First-principles data

formula, symmetry, system, functional, remark, result
Ti3Al, I4/mmm, "(100) surface, 7.9 Å film", DFT (PBEsol), -, surface energy 2.0 J m⁻²
ordered W0.5Mo0.5S1.75Te0.25, "Pm, monoclinic", "Br incorporated on the Te sublattice (BrTe), 1/4 substitution", HSE06+D3(BJ), doubtful: it includes the strain energy of another functional's geometry, substitutional energy 0.7 eV
TiFePt14, "P4/mmm, tetragonal", "neutral Pt vacancy (VPt) (site 5 of 5), 32-atom supercell, referenced to the pure elements", r2SCAN meta-GGA, -, formation enthalpy 1.3 eV
CsK2Br3, "Immm, orthorhombic", "neutral Cs-on-K antisite defect (CsK), periodic cell with 30 atoms", HSE06 hybrid DFT, -, "avg. 1NN radial relaxation around the defect (+ outward, − inward) 0.166 Å; maximum change in position of a host atom 0.185 Å"
IrAl6Si2, "P31m, trigonal", "Ru incorporated on the Ir sublattice (RuIr), 1/6 substitution", HISS, doubtful, DOS near EF (about ±0.4 eV) 0.181 states/eV per atom
ordered ScIn2Te0.5S3.5, "Pm, monoclinic", -, r²SCAN+D3(BJ), -, theoretical density 4.173 g/cc; mean nearest-neighbor separation 2.532 Å; cell length a 6.747 Å; b 3.940 Å; cell parameter along the c axis 13.73 Å; lattice parameter β (conventional cell) 100.9 degrees
ordered In0.5Al0.5P0.625Sb0.375, "Pm, monoclinic", "neutral Sb-on-P antisite defect (SbP) (site 5 of 5), periodic cell with 64 atoms", HSE06 hybrid DFT, -, calculated width of the largest electronic gap close to EF 0.821 eV; calculated ε(lowest unoccupied) − ε(highest occupied) 0.821 eV
GaAl6As6Sb, "R3m, rhombohedral", -, HSE06 hybrid DFT, -, calculated width of the largest electronic gap close to EF 1.001 eV; calculated ε(lowest unoccupied) − ε(highest occupied) 1.001 eV
Sc8AgGa2, C2/m, "(110) surface, 4.4 Å film", DFT (PBEsol), -, surface energy 1.2 J m⁻²
ScFe4P2(100) surface, "P4_2/mnm, tetragonal", slab thickness = 10.2 Å, HSE06 hybrid DFT, -, net magnetic moment μ 1.5 μB per atom
Cs2PdS2, Immm, -, optB86b-vdW, -, calculated Eg^dir 1.428 eV
PbSnSTe(010) surface, "P2_1/m, monoclinic", slab thickness = 6.5 Å, r2SCAN meta-GGA, -, calculated Eg^dir 0.821 eV
ZrCo4Ge6(001) surface, "I-42m, tetragonal", slab thickness = 4.3 Å, HSE06 hybrid DFT, -, workfunction 5.0 eV
Ca3Pt4Ga2(001) surface, "C2/m, monoclinic", slab thickness = 16.9 Å, vdW-DF-cx, -, calculated electronic band gap 0.0 eV
ordered PbS0.25Se0.5Te0.25, "Cmmm, orthorhombic", "P incorporated on the Se sublattice (PSe), 1/8 substitution", r2SCAN meta-GGA, -, cell length a 8.783 Å; b 12.39 Å; cell parameter along the c axis 4.353 Å; avg. dopant–NN distance (6 neighbors) 2.950 Å; volume change per atom -1.260 %
TaNbVW9, "Imm2, orthorhombic", -, DFT (PBEsol), -, volume per atom 16 Å³ per atom